First-principles data

1. Co2Sb2TeS [P21]: DFT (LDA) (remark: doubtful: it includes the strain energy of another functional's geometry) energy of mixing from CoSbS and CoSbTe in the P21/c structure 76.87 meV/atom